Computed values

1. β-ZrF4(-111), reaction Zr* + 4 F* + 3 CH4(g) → Zr vacancy + ZrF(CH3)3(g) + 3 HF(g) at a top Zr atom (originally bonded to 6 F), 1.80 nm² cell: ωB97M-V//r2SCAN+rVV10 (remark: r2SCAN+rVV10 missed its lab check on which materials etch) total reaction energy per atom removed 10.03 eV
2. β-ZrF4(100) with one added ZrF4 unit, reaction Zr* + 4 F* + 2 HCl(g) → ZrF2Cl2(g) + 2 HF(g) at the added Zr atom (originally bonded to 6 F), 1.54 nm² cell: rev-vdW-DF2//r2SCAN+rVV10 (remark: r2SCAN+rVV10 missed its lab check on which materials etch) total reaction energy per atom removed 1.79 eV